Calculated properties

AgC4N3 (Ima2) by rVV10 => computed band gap E_g 3.28 eV
Al3 B1 P4 (Pmm2) by GW (G0W0 from PBE) => computed band gap E_g 1.75 eV